Simulation summary

Mo(110) with one threefold-site O atom per two top-layer Mo atoms (2×1 periodicity), surface Mo atom (bonded to O and 10 Mo, and to O of the adsorbate; 1.1 Å below the adsorbate-free surface's top heavy atom; one of 2 alike) beside intact adsorbed hexafluoroacetylacetone (enol), areal coverage of 0.89 per square nanometer by r2SCAN+rVV10 (remark: at best metastable, as a reacted form is lower) -> bonded Mo–O distance 2.05 Å, d_min(Mo–Mo) 2.60 Å, length of the longest molybdenum–molybdenum bond 3.21 Å, molybdenum–oxygen bond distance to the adsorbate 2.34 Å